Simulation summary

When NMe3 adsorbed on Si(111), with one H on each top Si atom (undissociated, 0.87 molecules/nm²) is calculated with r2SCAN+rVV10, the shortest nonbonded distance from adsorbate H to surface H is 2.31 Å and the largest change in C-H bond length on adsorption is 0.014 Å.